Computed values

With HSE06+D3, we obtain for a sheet of Zr3S5Te (space group P31m) (1 layer) a conduction band minimum below the vacuum level of 4.93 eV.
Calculations on the ordered PbSe0.4Te0.6(11-20) surface (space group R-3m, no. 166) (thickness t = 8.9 Å) with r2SCAN yield a conduction band minimum below the vacuum level of 3.64 eV.